Simulation summary

α-quartz silica (space group P3_221), P substituting for Si neighboring As substituting for Si (PSi–AsSi), charge +1, spin 1/2, about C1 symmetry, nucleus: O with 1 P at 1.53 Å and 1 Si at 1.66 Å, 4.32 Å from the atom with the most spin | r²SCAN on HSE06 geometries (remark: this charge is never the stable one) | quadrupole coupling eQVzz/h of ¹⁷O: -6.97 MHz | net spin on the atom (in its Voronoi cell): 0.020 electrons
alpha-Al2O3 (space group R-3c), C on Al's site next to interstitial H, charge -1, spin 1/2, about C1 symmetry, nucleus: O with 3 Al at 1.75 to 1.83 Å, 2.31 Å from the atom with the most spin | r²SCAN on HSE06 geometries (remark: this charge is never the stable one) | quadrupole coupling eQVzz/h of ¹⁷O: 3.46 MHz | net spin on the atom (in its Voronoi cell): 0.062 electrons
monoclinic HfO2 (space group P21/c), In on Hf's site next to a vacancy of O, charge +2, spin 1/2, on the O site with 3 Hf at a mean 2.08 Å, about C1 symmetry, nucleus: O with 2 Hf at 2.19 to 2.27 Å, 1 In at 2.20 Å and 1 O at 2.50 Å, with the most spin | r²SCAN on HSE06 geometries | quadrupole coupling eQVzz/h of ¹⁷O: -10.7 MHz | net spin on the atom (in its Voronoi cell): 0.668 electrons
anatase titanium dioxide, O vacancy defect neighboring Al substituting for Ti (VO–AlTi), charge +2, spin 1/2, about C1 symmetry, nucleus: O with 3 Ti at 2.05 to 2.23 Å, with the most spin | r²SCAN on HSE06 geometries (remark: the defect's images may have set the spin's place) | quadrupole coupling eQVzz/h of ¹⁷O: -13.1 MHz | net spin on the atom (in its Voronoi cell): 0.813 electrons
beta-gallium oxide (space group C2/m), Ga interstitial (Ga_i), charge +2, spin 1/2, about Cs symmetry, nucleus: O with 4 Ga at 1.90 to 2.12 Å, 1.9 Å from the atom with the most spin, mean of 2 alike | r²SCAN on HSE06 geometries (remark: this charge is never the stable one) | quadrupole coupling eQVzz/h of ¹⁷O: 1.80 MHz | net spin on the atom (in its Voronoi cell): 0.064 electrons
IGZO (space group P2/m), Zn vacancy defect (VZn), Ga and Zn ordered in rows, charge +1, spin 1/2, about C1 symmetry, nucleus: O with 1 O at 1.32 Å and 1 In at 2.37 Å, part of the defect and with the most spin | r²SCAN on HSE06 geometries (remark: the state is in doubt) | quadrupole coupling eQVzz/h of ¹⁷O: 17.6 MHz | net spin on the atom (in its Voronoi cell): 0.535 electrons